Simulation summary

2H-Si0.5Ge0.5 (10-10), hydrogen-terminated film, 6.8 Å thick
functional: HSE06@PBE
ionization potential: 4.91 eV

ordered Mg0.5Zn0.5O (P-6m2), neutral F interstitial defect, vs. pure elements, 32 atoms/cell
functional: LAK
remark: doubtful: it includes the strain energy of another functional's geometry
E_f: -0.60 eV

ordered HgSe0.4Te0.6 (100) (Imm2), film thickness 6.9 Å
functional: DFT-PBE
calculated Eg^dir: 0.679 eV

wurtzite-derived ZnSiN2 (010), film thickness 6.3 Å
functional: HSE06@PBE
calculated Eg^dir: 4.010 eV

Na4RuPtSb4 (P-1)
functional: DFT-PBE
density of states N(E) averaged over approximately EF ± 0.4 eV: 0.484 states/eV per atom

Cd5S2Se2Te (I-4m2), (100) surface, 8.6 Å film
functional: DFT-PBEsol
⟨dNN⟩: 2.550 angstrom
slab thickness between the outermost nuclei: 7.737 angstrom
shortest interatomic distance d_min: 2.468 angstrom

Co2CrSi (110) (Fm-3m), film thickness 8.0 Å
functional: DFT (r2SCAN)
remark: doubtful
WF: 4.53 eV

TiTaS2Te2 (C2/m), free-standing 2D crystal, 2 monolayers
functional: DFT (LDA)
WF: 4.92 eV

CoAuSi2 (100) (Pmn21), film thickness 3.5 Å
functional: DFT-PBE
⟨dNN⟩: 2.238 angstrom
slab thickness between the outermost nuclei: 2.366 angstrom
shortest interatomic distance d_min: 2.142 angstrom

CaBiS2F (P4/nmm), sheet, 2 layers
functional: PBE+D3
remark: doubtful: the k-points may have missed a band edge, or a crossing of bands
calculated Eg^dir: 0.487 eV

CdSe, (110) film, about 9 Å thick, with S for the outermost Se
functional: r2SCAN+D3(BJ)
ionization potential: 6.10 eV

beta-GaSe (P63/mmc), free-standing 2D crystal, 2 monolayers
functional: PBE+D3
electron affinity χ: 3.78 eV
measured: GaSe (phase not stated): electron affinity = 3.35 eV

HfVSi4 (010) (Amm2), film thickness 3.6 Å
functional: PET-OMat-S (machine-learned potential)
surface energy γ: 1.84 J/m^2

TaReS4 (Pm), free-standing 2D crystal, 3 monolayers
functional: optB86b-vdW
calculated bandgap: 0.71 eV

Au3Cu3Sn5Bi (P3m1)
functional: DFT (r2SCAN)
density of states N(E) averaged over approximately EF ± 0.4 eV: 0.346 states/eV per atom

Ga3PAs2 (Pmn21)
functional: WC
remark: doubtful: it includes the strain energy of another functional's geometry
formation energy per atom: -0.32 eV atom⁻¹